Simulation summary

Q: What does r2SCAN on HSE06 geometries give for F_{O}–Y_{Hf} in HfZrO4 (hafnium zirconium oxide) (Pc) (polar orthorhombic phase, Hf and Zr in alternate (001) planes, charge -1, spin 1/2, on the O site with 1 Hf and 2 Zr at a mean 2.11 Å, about C1 symmetry, nucleus: Zr with 7 O at 2.07 to 2.21 Å, 3.31 Å from the atom with the most spin) (remark: this charge is never the stable one)?
A: The local spin population from Voronoi analysis is 0.110 electrons.

Q: What does hybrid DFT (HSE06) give for a defect pair of antisite silicon on the carbon sublattice and substitutional vanadium on the silicon site in 4H-SiC (P6_3mc) (4H polytype, charge 0, spin 1/2, on the quasi-cubic site of C and the quasi-cubic site of Si, about C1 symmetry, nucleus: Si with 3 Si at 2.18 to 2.19 Å and 1 V at 2.28 Å, part of the defect, 2.28 Å from the atom with the most spin)?
A: The local spin population from Voronoi analysis is -0.014 electrons, the PAW-sphere s spin population of the atom is -0.005 electrons, the PAW-sphere p spin population of the atom is -0.014 electrons and the Nd↑ − Nd↓ in the atom's PAW sphere is 0.005 electrons.